HSE06 on r2SCAN geometries predicts that an O atom (bonded to 2 In, 1 Ga and 1 Zn; 3.76 Å from the defect) at an O vacancy holding two H (charge +2; as one H on metal and a hydroxyl; the missing O was bonded to 2 Ga and 1 Zn; nearest metals Ga at 1.8 Å, Zn at 1.9 Å, Ga at 2.4 Å, In at 2.8 Å and Zn at 3.6 Å) in amorphous InGaZnO4 (cooled at 270 K/ps) (remark: such values missed their lab check; a learned potential made the glass; includes a lasting rearrangement of the glass) has a nuclear quadrupole coupling constant C_Q of ¹⁷O of -3.22 MHz.